According to DFT (r2SCAN), Mg6NbV2Pb3 in C2/m has a mean distance from the V site to its 12 nearest neighbours of 3.077 Å.